Computed values

formula	space group	experiment	theory	remark	result
Li$_2$GeTeO$_6$	R3, no. 146	-	r2SCAN meta-GGA	-	effective hole mass m$_h$* along the direction of largest mass 7.60 m_0; vertical energy spacing from the valence band edge to the next band below 0.14 eV; minimum CB to CB+1 separation ΔE$_{min}$ around the CBM 3.09 eV; minimum splitting between the top two valence bands near the VBM 0.01 eV; energy of the lowest opposite-spin conduction state above the conduction band minimum 0.00 eV; abs(E$_v$↑ − E$_v$↓) 0.00 eV
Be$_3$Rh	P$\bar{3}$m1, no. 164	-	r2SCAN meta-GGA	-	crystal density 5.74 g cm⁻³; formation energy ΔE$_{cp}$ relative to the most competing phases 28 meV per atom; DOS at E$_F$ 0.23 per eV per atom
LiInS2	Pmc21	-	Pollmann-Büttner model on r2SCAN, with the ions' screening	-	binding energy of the direct exciton including lattice screening 0.0707 eV; direct exciton radius including ionic screening 13.9 Å
Pd$_2$YLiAs$_2$	P6$_3$/mmc, no. 194	-	r2SCAN meta-GGA	-	magnetic moment per atom 0.0 μB per atom
rock-salt YSe	-	-	r2SCAN+rVV10	-	crystal density 5.90 g cm⁻³; formation energy ΔE$_{cp}$ relative to the most competing phases -37 meV per atom; cohesive energy E$_c$ 5.56 eV atom⁻¹; DOS at E$_F$ 0.49 per eV per atom
YB$_6$	Pm$\bar{3}$m, no. 221	density 3.72 g/cm³ (cubic, theoretical density)	DFT (PBEsol)	-	crystal density 3.77 g cm⁻³; DOS at E$_F$ 0.12 per eV per atom
Li$_2$SbTe$_9$	P$\bar{3}$m1, no. 164	-	r2SCAN+rVV10	-	solar absorptance of a flat surface 28 %; −ε$_1$/ε$_2$ at 633 nm 0.70; optical reflectance for 633 nm light 65 %; visible light transmittance of a film 10 nm thick 27 %; difference in %R between polarizations (λ = 633 nm) 10 points; second-highest principal plasma energy divided by the highest 1
ZrZn	Pm-3m	-	PBEsol with the coupling to phonons	-	Sommerfeld constant γ 0.91 mJ/(mol K²)
PbAg$_2$SiS$_4$	Ama2, no. 40	PbAg2SiS4 (orthorhombic): band gap 1.87 eV	HSE06 with spin-orbit coupling	-	HSE06+SOC band gap 1.79 eV; VBM spin splitting (HSE06) 8 meV; HSE06 valence-band-edge Rashba constant 0.20 eV Å; single-axis spin fraction at the valence band edge in HSE06 100 %; overall single-axis fraction of the VBM spin texture (HSE06) 100 %; CBM spin splitting (HSE06) 42 meV
LaRa$_2$I$_2$Br$_5$	P2$_1$/m, no. 11	-	r2SCAN+rVV10	without LO-TO splitting	top zone-centre optical mode 156 cm⁻¹
HfK$_2$Cl$_6$	Fm$\bar{3}$m, no. 225	-	r2SCAN+rVV10	-	magnetic moment per atom 0.0 μB per atom
Ca$_2$N	R$\bar{3}$m, no. 166	-	PBEsol with the coupling to phonons	-	Sommerfeld constant γ 2.33 mJ/(mol K²)
ReOsO$_6$	Fm$\bar{3}$m, no. 225	-	r2SCAN meta-GGA	-	ΔE$_f$ -1.4 eV atom⁻¹
NbKS$_2$	P6$_3$/mmc, no. 194	-	r2SCAN meta-GGA	-	average electron effective mass 0.90 m_0
KLiCdO2	P21/c	-	r2SCAN+rVV10	-	ΔE$_f$ -1.5 eV atom⁻¹
Bi$_2$HgLi$_3$	P4/mmm, no. 123	-	r2SCAN+rVV10	-	magnetic moment per atom 0.0 μB per atom